r2SCAN+rVV10 gives NiCO3·5H2O (P1) a shear modulus of 16 GPa and a Young's modulus of 42 GPa. DFT-r2SCAN predicts that MnAlSi (P4/nmm) has a theoretical gap's slope with the logarithm of the volume of 0.07 eV, a gap's slope with pressure of -0.4 meV per GPa and a theoretical least direct gap's slope with the logarithm of the volume of -1.50 eV.